Calculated properties

orthorhombic BeCN₂ (Cmc2₁), temperature: 300 by self-consistent phonons (a learned potential corrected by r²SCAN, on DFT's structure as the potential relaxed it when warm) → lowest static frequency in the superlattice at 300 K by SCPH in a potential corrected to r2SCAN 47 cm⁻¹, static frequency of the softest mode that doubles the cell at 300 K by SCPH in a potential corrected to r2SCAN 82 cm⁻¹, static frequency of the lowest optical mode at Γ at 300 K by SCPH in a potential corrected to r2SCAN 269 cm⁻¹, static frequency of the lowest optical mode at Γ, if it's polar, at 300 K by SCPH in a potential corrected to r2SCAN 269 cm⁻¹, anharmonicity σ, with zero-point motion, at 300 K by SCPH in a potential corrected to r2SCAN 0.20, volume at 300 K by SCPH in a potential corrected to r2SCAN 7.65 Å³ per atom
Sr3Cu2H9 (P-3m1), temperature: 300 by self-consistent phonons (a learned potential corrected by r²SCAN, on DFT's structure as the potential relaxed it when warm) → lowest static frequency in the superlattice at 300 K by SCPH in a potential corrected to r2SCAN -71 cm⁻¹, static frequency of the softest mode that doubles the cell at 300 K by SCPH in a potential corrected to r2SCAN -71 cm⁻¹, static frequency of the lowest optical mode at Γ at 300 K by SCPH in a potential corrected to r2SCAN 18 cm⁻¹, anharmonicity σ at 300 K by SCPH in a potential corrected to r2SCAN 0.51